formula; symmetry; system; theory; remark; result
free pair of neutral zirconium and indium atoms; -; lowest electronic state found, head-on collision, by centre-of-mass energy; scalar-relativistic ωB97M-V; not checked against measurements; "minimum interatomic separation R_min in a collision at 1 eV 2.231 angstrom; minimum interatomic separation R_min in a collision at 3 eV 2.056 angstrom; minimum interatomic separation R_min in a collision at 10 eV 1.791 angstrom; minimum interatomic separation R_min in a collision at 30 eV 1.513 angstrom; minimum interatomic separation R_min in a collision at 100 eV 1.199 angstrom; minimum interatomic separation R_min in a collision at 300 eV 0.936 angstrom"
low-density a-InGaZnO4 (ρ = 5.24 g/cm³); -; O atom (neighbours Zn at 1.94 Å (which has 4 O), Zn at 2.05 Å (4 O), In at 2.11 Å (4 O), In at 2.41 Å (6 O)), defect-free, quenched sample 4, 1 eV broadening, energy scale calibrated to ZnO's measured peak; r2SCAN with a full core hole; "not checked against measurements; a learned potential made the glass"; "O K-edge absorption cross section at the 1st of 3 peaks 1.04 Mb; X-ray absorption cross-section σ at the 2nd of 3 O K-edge peaks 1.15 Mb; photoabsorption cross-section σ at the 3rd of 3 O K-edge peaks 0.39 Mb"
gaseous Ru(CO)4(SMe2); -; name: tetracarbonyl(dimethyl sulfide)ruthenium; ωB97M-V//ωB97X-D3(BJ); -; "Ru 4d character of the added electron's orbital in the dissociated anion 35 %; C 2p character of the added electron's orbital in the dissociated anion 29 %; O 2p character of the added electron's orbital in the dissociated anion 13 %; C 2s character of the added electron's orbital in the dissociated anion 12 %; fraction of the fragmented anion's excess-electron orbital lying outside the occupied free-atom shells 8 %; rms radius of the added electron's orbital after fragmentation of the anion 2.0 angstrom"
bare Ru(0001) surface; -; "reaction Ru(C6H6)(chd) → C12H13Ru* + H* (by C-H scission; Ru(C6H6)(chd) = (benzene)(1,3-cyclohexadiene)ruthenium) at a full inhibitor layer of aniline (bound by aniline → C6H6N* + ½ H2; 1.9 per nm²), 1.57 nm² cell"; rev-vdW-DF2//r2SCAN+rVV10; "not checked against measurements; a spectator ligand has slipped on or left its metal"; final-state energy with products adsorbed, relative to reactants at infinite separation 0.05 eV
bixbyite In2O3; Ia-3; interstitial N, charge 0, spin 1/2, about C1 symmetry, nucleus: In with 6 O at 2.12 to 2.34 Å and 1 N at 2.13 Å, 2.13 Å from the atom with the most spin; DD-PBE0 on HSE06 geometries; -; "indium-115 quadrupole coupling constant eQV_zz/h -221 MHz; spin density integrated over the atom's Voronoi cell -0.002 electrons"
HCHO adsorbed at the Ni-terminated (100) face of δ-Ni2Si, with axes b < a < c; -; -; detailed balance with unit sticking on optB88-vdW//rev-vdW-DF2; the same calculation in rev-vdW-DF2 missed its lab check on binding energies; "log10 of the rate constant for desorption in s⁻¹ at 200 °C 6.0; log10 of the rate constant for desorption in s⁻¹ at 300 °C 7.9; log10 of the rate constant for desorption in s⁻¹ at 400 °C 9.2"
rhodium aluminide; No. 221; random distribution of interstitial nitrogen, 11.8 per 100 lattice sites, atoms at rest, averaged over directions; LDA + Kubo-Greenwood on PBEsol geometries; "not checked against measurements; a cell changed shape, which a film might not allow; not fully relaxed"; "residual (zero-temperature) resistivity 195 μΩ cm; residual resistivity per unit defect concentration 17 μΩ cm per % of sites"
copper dialuminide; No. 140; Ti_Al-O_i pair, θ phase structure, 96-site supercell; r²SCAN; "not checked against measurements; the interaction reaches far, so further shells and periodic images may matter"; maximum binding energy among the configurations examined (attraction positive) 0.090 eV